crystal	symmetry	functional	result
VNi9Sn2	P4/mmm	r²SCAN	ε″ (interband, 3 eV) 12; ε″ (interband, 5 eV) 7.1
LiLaOTe	P4/nmm	r²SCAN	E_form -2.51 eV atom⁻¹